Computed values

Formula & Space group & Functional & Result \\
\hline
La2NF & R-3m & DFT-r2SCAN & average Bader charge of La 1.39 e; average Bader charge of N -1.87 e; average Bader charge of F -0.91 e \\
Nb$_{6}$VW & Amm2, #38 & DFT-r2SCAN & average Bader charge of Nb 0.13 e; average Bader charge of V 0.32 e; average Bader charge of W -1.09 e \\
Br$_{8}$K$_{2}$Mn$_{3}$ & C2/m, #12 & r2SCAN+U+rVV10 & average Bader charge of K 0.85 e; average Bader charge of Mn 1.36 e; average Bader charge of Br -0.72 e \\
alpha-KO$_{8}$W$_{2}$Yb & - & DFT-r2SCAN & average Bader charge of K 0.88 e; average Bader charge of Yb 2.26 e; average Bader charge of W 3.09 e; average Bader charge of O -1.16 e \\
AlBr$_{5}$Li$_{2}$ & Pnnm, #58 & r2SCAN+rVV10 & average Bader charge of Li 0.90 e; average Bader charge of Al 2.36 e; average Bader charge of Br -0.83 e \\
Ni$_{5}$SeZn & P4/mmm, #123 & DFT-r2SCAN & average Bader charge of Ni 0.03 e; average Bader charge of Zn 0.33 e; average Bader charge of Se -0.47 e \\
Au$_{2}$GeLa$_{2}$Pd$_{4}$ & I4/mmm, #139 & DFT-r2SCAN & average Bader charge of La 1.68 e; average Bader charge of Pd -0.53 e; average Bader charge of Au -0.78 e; average Bader charge of Ge 0.33 e \\
ordered Mn$_{2}$Ga$_{0.5}$Al$_{0.5}$C & P$\bar{6}$m2, #187 & DFT-r2SCAN & average Bader charge of Mn 0.67 e; average Bader charge of Ga -0.30 e; average Bader charge of Al 0.33 e; average Bader charge of C -1.35 e \\
Br$_{5}$CdRbSn & C2/c, #15 & r2SCAN+rVV10 & average Bader charge of Rb 0.87 e; average Bader charge of Cd 1.03 e; average Bader charge of Sn 1.21 e; average Bader charge of Br -0.62 e \\
BiPd$_{14}$Zn & P4/mmm, #123 & DFT-r2SCAN & average Bader charge of Pd -0.10 e; average Bader charge of Zn 0.58 e; average Bader charge of Bi 0.77 e \\
Ca$_{4}$In$_{5}$Sc & P4/mmm, #123 & DFT-r2SCAN & average Bader charge of Ca 1.30 e; average Bader charge of Sc 1.36 e; average Bader charge of In -1.32 e \\
Ga$_{2}$InSe$_{4}$ & P$\bar{4}$2m, #111 & r2SCAN+rVV10 & average Bader charge of In 1.00 e; average Bader charge of Ga 0.96 e; average Bader charge of Se -0.73 e \\
F$_{5}$KMgTl$_{2}$ & Immm, #71 & DFT-r2SCAN & average Bader charge of K 0.90 e; average Bader charge of Tl 0.83 e; average Bader charge of Mg 1.78 e; average Bader charge of F -0.87 e \\
Sc2ZnIn2 & Amm2 & DFT-r2SCAN & average Bader charge of Sc 1.35 e; average Bader charge of Zn -0.69 e; average Bader charge of In -1.00 e \\
B$_{2}$NaO$_{6}$RaSc & R$\bar{3}$, #148 & DFT-r2SCAN & average Bader charge of Na 0.89 e; average Bader charge of Ra 1.67 e; average Bader charge of Sc 2.16 e; average Bader charge of B 2.40 e; average Bader charge of O -1.59 e \\
CeIr5 & P6/mmm & DFT-r2SCAN & average Bader charge of Ce 1.73 e; average Bader charge of Ir -0.35 e \\
Hf$_{3}$MgP$_{4}$ & P2/c, #13 & DFT-r2SCAN & average Bader charge of Mg 1.69 e; average Bader charge of Hf 1.87 e; average Bader charge of P -1.82 e \\
Sr2CaPd4Ga3 & P-4m2 & DFT-r2SCAN & average Bader charge of Sr 1.40 e; average Bader charge of Ca 1.29 e; average Bader charge of Pd -1.01 e; average Bader charge of Ga -0.01 e \\
CuF$_{6}$Sn & C2/c, #15 & r2SCAN+U & average Bader charge of Cu 1.52 e; average Bader charge of Sn 2.86 e; average Bader charge of F -0.73 e \\
Cd$_{2}$LiRh & Fm$\bar{3}$m, #225 & DFT-r2SCAN & average Bader charge of Li 0.86 e; average Bader charge of Rh -0.83 e; average Bader charge of Cd -0.01 e \\
Mo$_{2}$Ni$_{9}$Zn & P4/mmm, #123 & DFT-r2SCAN & average Bader charge of Mo 0.76 e; average Bader charge of Ni -0.20 e; average Bader charge of Zn 0.30 e \\
C9H3FMn2O6 & C2/c & r2SCAN+rVV10 & average Bader charge of Mn 1.61 e; average Bader charge of H 0.10 e; average Bader charge of C 0.57 e; average Bader charge of O -1.29 e; average Bader charge of F -0.84 e \\
Mo$_{3}$Si$_{3}$Ti$_{2}$ & Ibam, #72 & DFT-r2SCAN & average Bader charge of Ti 1.28 e; average Bader charge of Mo 0.14 e; average Bader charge of Si -1.00 e \\
PtC$_{10}$N$_{2}$H$_{8}$Cl$_{4}$ & P$\bar{1}$, #2 & r2SCAN+rVV10 & average Bader charge of N -1.27 e; average Bader charge of H 0.12 e; average Bader charge of Pt 0.71 e; average Bader charge of C 0.23 e; average Bader charge of Cl -0.37 e \\
Cl$_{5}$K$_{2}$MoO & Pnma, #62 & r2SCAN+U+rVV10 & average Bader charge of K 0.88 e; average Bader charge of Mo 2.28 e; average Bader charge of O -0.74 e; average Bader charge of Cl -0.66 e \\
In$_{3}$MgZr$_{2}$ & Cmmm, #65 & DFT-r2SCAN & average Bader charge of Mg 1.45 e; average Bader charge of Zr 0.92 e; average Bader charge of In -1.09 e \\
FeNi2 & C2/m & DFT-r2SCAN & average Bader charge of Fe 0.39 e; average Bader charge of Ni -0.19 e \\
L12 Pd$_{3}$Sn & - & DFT-r2SCAN & average Bader charge of Pd -0.29 e; average Bader charge of Sn 0.87 e \\
PbRbTe$_{3}$Y & P2$_{1}$/m, #11 & r2SCAN+rVV10 & average Bader charge of Rb 0.80 e; average Bader charge of Pb 0.47 e; average Bader charge of Y 1.87 e; average Bader charge of Te -1.05 e \\
Co$_{5}$FeO$_{12}$ & C2/m, #12 & r2SCAN+U+rVV10 & average Bader charge of Co 1.65 e; average Bader charge of Fe 1.99 e; average Bader charge of O -0.85 e \\
Ca2Rh3Al9 & Cmcm & DFT-r2SCAN & average Bader charge of Ca 1.29 e; average Bader charge of Rh -4.10 e; average Bader charge of Al 1.08 e \\
BiINiO$_{6}$ & P$\bar{3}$1c, #163 & DFT-r2SCAN & average Bader charge of Bi 2.14 e; average Bader charge of Ni 1.34 e; average Bader charge of I 3.59 e; average Bader charge of O -1.18 e \\